Computed values

When the recoil ejection of HfCl from the surface of bare a-HfO2 modified by 2:1 Cl-for-O replacement (2.5/nm²) (kick along the outward surface normal applied to HfCl as a unit, bridging ligands included, 3 Hf-O, 3 Hf-Cl and 1 Cl-Hf surface bonds, Hf 3.63 Å beneath the topmost atom, 1.19 nm² supercell, T = 0 K) is calculated with r²SCAN molecular dynamics (remark: not checked against measurements; may be off, as the trajectory didn't conserve energy well; a learned potential made the glass), the estimated asymptotic outward kinetic energy of HfCl4 for an initial recoil energy of 19.79 eV is 2.14 eV.